Calculated properties

Task: estimate the optPBE-vdW result for the (100) facet of VNb2HfC4 in I4/mmm (6.6 Å film) (remark: doubtful: it includes the strain energy of another functional's geometry).
Answer: γ_surf 1.56 J m⁻²

Q: What does BLYP give for Ni3CoSi4 in Pmc21 (remark: doubtful: it includes the strain energy of another functional's geometry)?
A: The formation energy per atom is -0.26 eV/atom.

Task: estimate the vdW-DF3-opt1 result for ZnRhCa in Pnma.
Answer: density of electronic states g(E) within roughly 0.4 eV on either side of the Fermi level 0.435 states/eV per atom

Task: estimate the r2SCAN result for a (111) film of Y2FeGa6 (about 15 Å thick (on the ordered crystal's own axes), with Zn for the outermost Ga).
Answer: net magnetic moment μ 0.30 μB/atom

Task: estimate the LDA result for Ag4Sc in I4/m.
Answer: density of electronic states g(E) within roughly 0.4 eV on either side of the Fermi level 0.353 states/eV per atom

Task: estimate the HSE06 result for Al2CuAgSe4 in I-42m.
Answer: calculated lowest direct bandgap 1.761 eV

Task: estimate the HSE06 result for YBa2B2O6Cl in P21/m.
Answer: calculated width of the largest electronic gap close to EF 5.824 eV and calculated ε(lowest unoccupied) − ε(highest occupied) 5.824 eV

Q: What does HISS give for Ta(Sc) in Sc2Se in P63/mmc (1 in 16)?
A: The density of electronic states g(E) within roughly 0.4 eV on either side of the Fermi level is 0.822 states/eV per atom.

Q: What does vdW-DF-cx give for V(Te)^0 (site 1 of 4) in MoWTi2Te8 in P-6m2 (48-atom cell, from the pure elements) (remark: doubtful: it includes the strain energy of another functional's geometry)?
A: The ΔEf is 1.30 eV.

Task: estimate the PBEsol result for a neutral Ga interstitial in InGa6AlN8 in F-43m (32-atom cell).
Answer: greatest distance moved by any host atom 0.686 Å

Task: estimate the r2SCAN result for V(Sn)^0 (site 2 of 3) in Sn3SbBi3 in P-1 (28-atom cell, from the pure elements).
Answer: ΔEf 0.50 eV

Task: estimate the r2SCAN+D3(BJ) result for a neutral Se vacancy (site 1 of 3) in Mo2Se3Te in Pm (24-atom cell).
Answer: average displacement of first-nearest-neighbor atoms away from the defect site -0.025 Å and greatest distance moved by any host atom 0.121 Å

Q: What does SevenNet-0 (machine-learned potential) give for the (0001) surface of Ni3Sn-type La3Al in P63/mmc (10.7 Å film)?
A: The γ_surf is 0.48 J m⁻².

Task: estimate the r2SCAN result for VHf2Te6 in C2/m (remark: doubtful: it includes the strain energy of another functional's geometry).
Answer: formation energy per atom -0.79 eV/atom

Task: estimate the rVV10 result for Nb2W2O11 in R-3m.
Answer: C33 39.81 GPa, C44 18.69 GPa and Poisson's ratio νH in the Hill approximation 0.300

Q: What does r2SCAN give for the (100) facet of AgRaLiAs2 in I-4m2 (6.9 Å film)?
A: The γ_surf is 0.73 J m⁻².

Q: What does HSE06 give for F(i)^0 in Ag3Rb2FrAs2 in R-3m (32-atom cell)?
A: The calculated width of the largest electronic gap close to EF is 1.113 eV and the calculated ε(lowest unoccupied) − ε(highest occupied) is 0.000 eV.

Task: estimate the WC result for a (110) film of WTa2 (about 9 Å thick ({611} on the underlying cubic axes)).
Answer: density of electronic states g(E) within roughly 0.2 eV on either side of the Fermi level 1.011 states/eV per atom

Q: What does vdW-DF3-opt1 give for Se substituting for Ta in 1T-TaS2 in P-3m1 (1 in 9)?
A: The substitution energy E_sub is 4.15 eV.

Q: What does r2SCAN give for the (10-10) facet of Al5Co in P-3m1 (9.7 Å film)?
A: The average nearest-neighbor distance is 2.576 Å, the film thickness (nucleus to nucleus) is 9.454 Å and the shortest interatomic contact is 2.362 Å.

Q: What does PBEsol give for Te(Br) in NiCs2BrCl5 in I4mm (1 in 4)?
A: The net spin magnetic moment per cell is 3 Bohr magnetons and the max. atomic spin moment ms is 0.634 Bohr magnetons.

Task: estimate the MACE-MPA-0 (machine-learned potential) result for Mg5LaBaSi3 in Imm2.
Answer: Hill-averaged shear modulus GH 31.99 GPa, modulus of elasticity (Hill average) 78.42 GPa, highest zone-center phonon frequency of the computed cell 342.6 cm⁻¹, mixing energy relative to La2Mg5Si3 and Ba2Mg5Si3 in the P4mm structure 15.92 meV atom⁻¹, Poisson's ratio νH in the Hill approximation 0.226 and speed of sound (longitudinal, polycrystalline) 5.225 km s⁻¹

Task: estimate the r2SCAN+D3(BJ) result for a neutral Sr vacancy (8-fold site) in Sr2As in I4/mmm (30-atom cell, As-rich) (remark: doubtful: it includes the strain energy of another functional's geometry).
Answer: ΔEf -1.78 eV

Q: What does HSE06 give for the (10-10) surface of LaRh2 in P63/mmc (4.6 Å film)?
A: The density of electronic states g(E) within roughly 0.2 eV on either side of the Fermi level is 0.768 states/eV per atom.